Calculated properties

Q: What does DFT (r2SCAN) give for monoclinic beryllium diphosphide (No. 14) (under 10 GPa) (remark: doubtful)?
A: The conduction-band effective mass is 0.40 m_0.

Task: estimate the mTASK result for tetragonal carbon dioxide (No. 136) (under 2 GPa).
Answer: theoretical direct band gap 9.805 eV

Task: estimate the PET-MAD-S 1.6 (machine-learned potential) result for In3GaSb4 (P4/mmm).
Answer: elastic stiffness constant C44 15.45 GPa, Voigt-Reuss-Hill Poisson ratio ν_VRH 0.291, longitudinal sound velocity vl (polycrystalline) 3.546 km s⁻¹, shear sound speed (polycrystalline) 1.925 km s⁻¹ and θD^el 213.1 K

Task: estimate the DFT (r2SCAN) result for trigonal MoNbSi2C4 (No. 156) (P3m1 atomic arrangement with 40% mixed pairs).
Answer: a 3.161 Å, unit-cell parameter c 11.08 Å, density 5.077 g/cm^3 and mean nearest-neighbor separation 1.946 Å

Task: estimate the LDA (VWN) result for tetragonal Ga2CuNiPd4 (No. 123).
Answer: theoretical energy band gap 0.0 eV

Q: What does r2SCAN+D3(BJ) give for orthorhombic gallia (No. 62) (ε_[100] = +1.5%, uniaxial)?
A: The maximum first-shell Ga–neighbour separation r_max is 1.981 Å and the mean transverse strain ε_trans is -0.478 %.

Task: estimate the GFN1-xTB (tight binding) result for CdPb4Se5 (I4/mmm) (+2% biaxial strain in the (110) plane).
Answer: ΔE vs. the undeformed cell 11.10 meV per atom and average in-plane normal stress (+ tensile, − compressive) 3.127 GPa

Q: What does DFT (r2SCAN) give for Li2MnSiSe4 (I-42m)?
A: The direction-averaged hole mass mh (harmonic mean) is 1.407 m_0 and the largest local magnetic moment (spin contribution) is 4.406 μB.

Q: What does DFT (PBEsol) give for orthorhombic CdZnPt8Mg6 (No. 65)?
A: The formation energy is -0.7 eV atom⁻¹.

Q: What does EAM (force field) give for tetragonal Ni2PtCo3 (No. 141) (+2.4% (001) biaxial strain, out-of-plane dimension fixed)?
A: The ΔE vs. the undeformed cell is 15.51 meV per atom and the average in-plane normal stress (+ tensile, − compressive) is 8.547 GPa.

Task: estimate the PBEsol+SOC result for hexagonal LuMg6Ca (No. 187).
Answer: DOS within ~0.2 eV of EF 0.770 states/eV per atom

Task: estimate the hybrid DFT (HSE06) result for tetragonal Li4OBr2 (No. 139).
Answer: conduction-band effective mass 0.42 m_0

Q: What does mBEEF give for monoclinic Pd2TeSeO6 (No. 8) (ε_[010] = +1%, uniaxial)?
A: The direction-averaged hole mass mh (harmonic mean) is 2.393 m_0.

Q: What does PBEsol+DMFT give for Ca2NbN3 (C2/c) (-1% biaxial strain in the (010) plane)?
A: The largest persistent d-electron local moment in the paramagnet is 0.000 μB and the highest instantaneous on-site magnetic moment of the d electrons is 1.578 μB.

Q: What does DFT (LDA) give for trigonal GaSnTlF6 (No. 143)?
A: The direction-averaged hole mass mh (harmonic mean) is 1.911 m_0.

Task: estimate the DFT (r2SCAN) result for orthorhombic Pt3Sr4P (No. 25).
Answer: a 4.410 Å, b lattice parameter 4.423 Å, unit-cell parameter c 11.00 Å, density 7.481 g/cm^3 and mean nearest-neighbor separation 2.843 Å

Task: estimate the DFT (r2SCAN) result for rhombohedral RbNCO (No. 160).
Answer: density 2.301 g/cm^3, mean nearest-neighbor separation 1.638 Å, a 4.426 Å, unit-cell parameter c 16.27 Å and mean bond length between the Rb site and its 6 nearest neighbours 2.968 Å

Q: What does PET-MAD-S 1.6 (machine-learned potential) give for rhombohedral NbTi3C2N2 (No. 166) (under 9 GPa)?
A: The mean atomic volume is 10 Å3/atom.

Task: estimate the r2SCAN+SOC result for Zr6AlCrO2 (Amm2) (at 4 GPa).
Answer: DOS within ~0.2 eV of EF 0.675 states/eV per atom

Task: estimate the GAM result for cubic YbKBr3 (No. 221) (+1.5% (111) biaxial strain) (remark: 4f levels left out).
Answer: ΔE vs. the undeformed cell 1.160 meV per atom and average in-plane normal stress (+ tensile, − compressive) 0.419 GPa

Task: estimate the hybrid DFT (HSE06) result for K2AgMnBr6 (C2/m) (spins alternating (001) planes).
Answer: largest local magnetic moment (spin contribution) 4.200 μB

Task: estimate the DFT (PBEsol) result for trigonal Pb2NaRbP2 (No. 156).
Answer: lowest optical-branch frequency at the BZ center (negative for an imaginary mode) 28.03 cm^-1

Q: What does hybrid DFT (HSE06) give for In3Ga2P2As3 (Imm2)?
A: The formation energy is -0.4 eV atom⁻¹.

Q: What does DFT (r2SCAN) give for rhombohedral Re2Ba6N6O (No. 148) (-0.8% (0001) biaxial strain) (remark: doubtful: the run may have ended in a false, metastable or unconverged electronic or spin state)?
A: The DOS within ~0.4 eV of EF is 0.532 states/eV per atom and the largest local magnetic moment (spin contribution) is 0.000 μB.

Task: estimate the DFT (r2SCAN) result for monoclinic Al2In2BP5 (No. 8).
Answer: conduction-band effective mass 0.42 m_0

Q: What does BEEF-vdW give for famatinite-type GaIn3As4 (ε_[001] = +1.5%, uniaxial)?
A: The mean atomic volume is 29 Å3/atom.

Task: estimate the DFT (LDA) result for tetragonal SrBaTe2 (No. 123).
Answer: elastic stiffness constant C33 91.58 GPa, elastic stiffness constant C44 12.89 GPa, Voigt-Reuss-Hill Poisson ratio ν_VRH 0.262, longitudinal sound velocity vl (polycrystalline) 3.515 km s⁻¹, shear sound speed (polycrystalline) 1.996 km s⁻¹ and θD^el 196.6 K

Task: estimate the rVV10 result for trigonal PtVSe2Te2 (No. 164) (in the TaPtSe2Te2 lattice).
Answer: magnetization M 0.2 μB per atom

Task: estimate the DFT (PBEsol) result for tetragonal Sn3GaMg4Ba2 (No. 115) (ε_[001] = +0.5%, uniaxial).
Answer: mean atomic volume 28 Å3/atom

Task: estimate the hybrid DFT (HSE06) result for hexagonal Al3Ga2PdMg3 (No. 189).
Answer: theoretical energy band gap 0.0 eV

Task: estimate the TM result for monoclinic Pt3Si (-2% (100) biaxial strain).
Answer: DOS within ~0.2 eV of EF 0.238 states/eV per atom

Q: What does GFN1-xTB (tight binding) give for tetragonal Nb3S2 (No. 139) (remark: doubtful: it relaxed to a cell whose proportions differ from the given one's by over 8%)?
A: The bulk modulus B0 is 78 GPa.